Calculated properties

With r2SCAN+rVV10, we obtain for WTe3O9 (P-3) a total magnetic moment per atom of 0.00 Bohr magnetons per atom.